First-principles data

[HSE06-D3(BJ)//r2SCAN+rVV10] a-HfO₂ slab with 6.7 surface OH per nm², reaction O-H* + HfCp(OMe)3 → O-Hf(C5H5)(OMe)2* + MeOH (HfCp(OMe)3 = (cyclopentadienyl)trimethoxohafnium) at a full inhibitor layer of aniline (bound by aniline + OH* → C6H6N* + H2O; 4.2 per nm²), lateral cell area: 1.19 nm² (remark: not checked against measurements; a surface atom is drawn up, over an unknown barrier; an unconfirmed saddle; one patch of a glass that a learned potential made): apparent activation energy relative to the separated reactants = 1.73 eV, activation energy E_a referenced to the adsorbed state = 2.47 eV, change in transition-state energy on inhibition, inhibited minus uninhibited, most favourable site on each surface = 3.66 eV
[r2SCAN+rVV10] Ru(0001) (clean surface), reaction [C4H9S]* + Al(iBu)3 → iBu* + [C4H9S]Al(iBu)2 (Al(iBu)3 = triisobutylaluminium) at a full inhibitor layer of butanethiol (bound by BuSH → C4H9S* + ½ H2; 5.7 per nm²), lateral cell area: 1.57 nm² (remark: not checked against measurements; a surface atom is drawn up, over an unknown barrier; an inhibitor lifts off the surface, over an unknown barrier; from a constrained structure, not a true saddle): apparent activation energy relative to the separated reactants = 4.68 eV, activation energy E_a referenced to the adsorbed state = 5.38 eV
[optB88-vdW//r2SCAN+rVV10] Cu(111) (clean surface), reaction Ru(chd)(CO)3 → Ru(chd)(CO)2* + CO* (Ru(chd)(CO)3 = tricarbonyl(1,3-cyclohexadiene)ruthenium) at a full inhibitor layer of acetylacetone (enol) (bound by Hacac → C5H7O2* + ½ H2; 2.7 per nm²), lateral cell area: 1.48 nm² (remark: not checked against measurements; an unconfirmed saddle; the inhibitors move aside, over an unknown barrier): apparent activation energy relative to the separated reactants = 0.67 eV, activation energy E_a referenced to the adsorbed state = 1.16 eV, change in transition-state energy on inhibition, inhibited minus uninhibited, most favourable site on each surface = 1.16 eV
[r2SCAN+rVV10] TiN(111), with a full layer of O in the places of the next N, and H on one O in three, carrying the product of O-H* + CoCp(CO)2 → O-Co(CO)2* + CpH, reaction Co(CO)2* + H2 → Co(CO)(H2)* + CO, 0.93 nm² cell (remark: not checked against measurements; the precursor's own reaction is doubtful): apparent activation energy relative to the separated reactants = 1.23 eV, reaction energy from the separated reactants to the adsorbed products = 1.20 eV, overall energy change of reaction from isolated reactants to isolated products = 1.52 eV, product desorption energy = 0.32 eV
[optB88-vdW//r2SCAN+rVV10] a-SiO₂ slab with 4.1 surface OH per nm², reaction O-H* + GaCl3 → O-GaCl2* + HCl at a full inhibitor layer of (dimethylamino)trimethylsilane (bound by SiMe3(NMe2) + H* → SiC3H9* + C2H7N; 2.8 per nm²), less one molecule per cell,, lateral cell area: 1.45 nm² (remark: not checked against measurements; one patch of a glass that a learned potential made; the slab has a lower form): apparent activation energy relative to the separated reactants = -0.22 eV, activation energy E_a referenced to the adsorbed state = 0.83 eV, change in transition-state energy on inhibition, inhibited minus uninhibited, most favourable site on each surface = 0.23 eV, reaction energy from the separated reactants to the adsorbed products = -0.60 eV, overall energy change of reaction from isolated reactants to isolated products = -0.12 eV
[rev-vdW-DF2//r2SCAN+rVV10] bare W(110), reaction [C2H5O]* + Mo(cht)(CO)3 → [C2H5O]Mo(cht)(CO)2* + CO (Mo(cht)(CO)3 = tricarbonyl(cycloheptatriene)molybdenum) at a full inhibitor layer of ethanol (bound by EtOH → C2H5O* + ½ H2; 6.7 per nm²), less one molecule per cell,, 1.48 nm² cell (remark: not checked against measurements; from a constrained structure, not a true saddle; other bonds change too; the reference layer relaxed to a lower form; the top is only an upper limit; the top may be a constrained point on the way into the layer): apparent activation energy relative to the separated reactants = 1.60 eV